## N on S's site in free-standing monolayer MoS2 (2H) under 2% biaxial compression
rev-vdW-DF2 results
remark: not checked against measurements
formation energy when neutral (from N2 gas and α-S): 1.70 eV

## P on Se's site in free-standing monolayer 2H-MoSe2
rev-vdW-DF2 results
remark: a lower bound, as the guest's own compounds aren't counted; not checked against measurements
formation energy when neutral (Mo-rich, with P from black P): 0.50 eV
formation energy when neutral (Se-rich, with P from black P): 1.42 eV

## Ge_P in single-layer phosphorene without substrate
r2SCAN+rVV10 results
remark: not checked against measurements
formation energy when neutral (from diamond-structure Ge and black P): 0.91 eV
formation energy when neutral (with P from the monolayer itself and the rest from the elements): 1.00 eV

## substitutional In on the Se site in freestanding 2H-WSe₂ monolayer
r2SCAN+rVV10 results
remark: a lower bound, as the guest's own compounds aren't counted; not checked against measurements
formation energy when neutral (W-rich, with In from solid In): 2.43 eV
formation energy when neutral (Se-rich, with In from solid In): 3.24 eV